{"compound": "Ta3Pd", "space_group": "Pm-3n", "system": "neutral Pd-on-Ta antisite, 32-atom cell, Pd-rich", "method": "PBEsol", "formation energy [eV]": -0.34}
{"compound": "Au3Ag7In2", "space_group": "P3m1", "system": "neutral In vacancy (next to 3 Ag, 3 Au and 6 In), vs. pure elements, 48 atoms/cell", "method": "PBEsol", "remark": "doubtful", "formation energy [eV]": -0.24}
{"compound": "InAl6Sb7", "space_group": "R3m", "method": "DD-PBE0", "theoretical widest gap in the density of states around E_F [eV]": 1.230, "theoretical gap between the highest occupied and lowest unoccupied levels [eV]": 1.230}
{"compound": "TiMn2", "space_group": "Fd-3m", "method": "r2SCAN", "remark": "doubtful", "density of states N(E) averaged over approximately E_F ± 0.4 eV [states/eV per atom]": 0.740, "spin polarization near the Fermi level [%]": 51.90, "largest local spin magnetic moment μ_spin [Bohr magnetons]": 1.790}
{"compound": "NaLa2TlSe3S", "space_group": "Pm", "method": "HSE06", "hole effective mass (harmonic mean over directions) [mₑ]": 0.367, "ΔH_mix relative to NaLa2TlSe4 (P2/m) and NaLa2TlS4 (P2/m) [meV per atom]": -1.797}
{"compound": "BaIrAs2", "space_group": "Cmcm", "method": "PET-OMat-S (machine-learned potential)", "volume per atom [Å³/atom]": 23.4}
{"compound": "D022 NbAl3", "system": "Na-on-Al substitution (site 2 of 2), doped with 6.67% sodium", "method": "LDA", "density of states N(E) averaged over approximately E_F ± 0.4 eV [states/eV per atom]": 0.361}
{"compound": "SiC", "space_group": "Amm2", "system": "(010) surface, 6.3 Å thick", "method": "r2SCAN", "mean distance to the closest neighbouring atom [Å]": 1.773, "film thickness measured between the outermost atomic centers [Å]": 5.691, "minimum nearest-neighbour distance [Å]": 1.544}
{"compound": "BaTi4O6", "space_group": "P4/mmm", "method": "N12", "density of states N(E) averaged over approximately E_F ± 0.4 eV [states/eV per atom]": 0.467}
{"compound": "Sc3Ru2Al", "space_group": "P4/mmm", "system": "(101) surface, 6.1 Å thick", "method": "HSE06", "remark": "doubtful: it includes the strain energy of another functional's geometry", "surface energy σ [J/m²]": 2.03}
{"compound": "Sc4SbTe3", "space_group": "Cmmm", "system": "neutral Sc interstitial, 32-atom cell", "method": "r2SCAN+SOC", "density of states N(E) averaged over approximately E_F ± 0.4 eV [states/eV per atom]": 0.682}
{"compound": "K2SnSeTe", "space_group": "P-1", "system": "As-on-Se substitution, 1 of 6 replaced", "method": "r2SCAN", "length of lattice vector a [Å]": 4.432, "lattice parameter b [Å]": 9.229, "c lattice constant [Å]": 9.826, "average nearest-neighbor distance at the doped site [Å]": 2.477, "atomic volume change ΔΩ/Ω_0 [%]": -0.315}
{"compound": "YScO3", "space_group": "R3", "system": "neutral O vacancy (site 2 of 2), vs. pure elements, 30 atoms/cell", "method": "SevenNet-l3i5 (machine-learned potential)", "formation energy [eV]": 6.96}
{"compound": "Zr2NbSi2", "space_group": "P4/mbm", "method": "r2SCAN", "ρ [g/cm³]": 6.206, "mean distance to the closest neighbouring atom [Å]": 2.593, "length of lattice vector a [Å]": 6.881, "c lattice constant [Å]": 3.747, "average nearest-neighbor distance around Nb (CN = 4) [Å]": 2.723}
{"compound": "SrAu3Zn2", "space_group": "P6/mmm", "system": "Li-on-Zn substitution, doped with 25% lithium", "method": "r2SCAN", "length of lattice vector a [Å]": 5.787, "c lattice constant [Å]": 4.124, "average of the 6 shortest interatomic distances from the doping site [Å]": 2.651, "atomic volume change ΔΩ/Ω_0 [%]": -0.802}
{"compound": "SrCaMgAsSb", "space_group": "Cmc21", "method": "PBEsol", "bulk modulus B [GPa]": 40}